{"compound": "Co2N", "space_group": "Pnnm", "system": "+5.4% shear strain between [001] and [100]", "method": "MS-PBEl", "density of states within about 0.2 eV of the Fermi level [states/eV per atom]": 0.750, "energy relative to the unstrained cell [meV/atom]": 8.939, "shear stress [GPa]": 5.770}
{"compound": "CaZnSi2", "space_group": "R-3m, no. 166", "method": "DFT-HSE06", "remark": "doubtful", "density of states within about 0.2 eV of the Fermi level [states/eV per atom]": 0.337}